1. trigonal Hf1 S1 Se5 Sn2 [P3m1]: r2SCAN+rVV10 volume per atom 25.5 Å³/atom